DFT results

| crystal | space group | system | theory | remark | transverse strain ε_[001] under an applied tensile strain of 22.5% [%] | transverse strain ε_[001] under an applied tensile strain of 25% [%] | transverse strain ε_[001] under an applied tensile strain of 27.5% [%] | transverse strain ε_[001] under an applied tensile strain of 30% [%] | transverse strain ε_[001] under an applied tensile strain of 32.5% [%] | transverse strain ε_[001] under an applied tensile strain of 35% [%] |
|---|---|---|---|---|---|---|---|---|---|---|
| tetragonal TiO₂ | I4₁/amd, No. 141 | anatase-type lattice, tensile strain along [110] under uniaxial stress, other stresses relaxed | r2SCAN | past the first instability in r2SCAN | -6.6 | -7.1 | -7.5 | -8.0 | -8.5 | -8.8 |